Simulation summary

Within r2SCAN+rVV10, an isolated slab with 3 metal-atom layers built from bulk P21/c ZrO2 in the (010) orientation (without adsorbed species) (remark: the same calculation in HSE06 missed its lab check; it may have no barrier to the lower form; only metastable; the k-mesh can miss a band edge) is found to have an IE from the bulk valence band edge (two-face mean) of 8.16 eV. an isolated slab with 5 metal-atom layers built from bulk P21/c HfO2 in the (-111) orientation (44 Å² surface cell, 4 × (one O swapped for 2 F) on each of the top and bottom faces) was studied in r2SCAN+rVV10 (remark: not checked against measurements; the k-mesh can miss a band edge), where its ionisation energy (mean of both faces) equals 10.00 eV, its electron affinity χ (two-surface average) equals 5.27 eV and its calculated band gap E_g (counting any surface states) equals 4.73 eV. Within r2SCAN+rVV10, a free-standing (110) film of 3 cation layers cut from polar orthorhombic (Pca21) Hf0.5Zr0.5O2 (polar axis c, Hf and Zr in alternate planes, bare) (remark: the same calculation in HSE06 missed its lab check; it may have no barrier to the lower form; only metastable; the k-mesh can miss a band edge) is found to have an IE from the bulk valence band edge (higher-E_vac face) of 5.89 eV and a depth of the bulk valence band maximum below the lower of the two surface vacuum levels of 5.86 eV.